First-principles data

| Compound | Space group | Functional | Result |
|---|---|---|---|
| K2NiTe2 | Immm, #71 | r²SCAN+rVV10 | formation energy from the elements -0.78 eV/atom |
| Ba7Ir2O13 | P1 | DFT (r2SCAN) | magnetization M 0.00 μ_B/atom |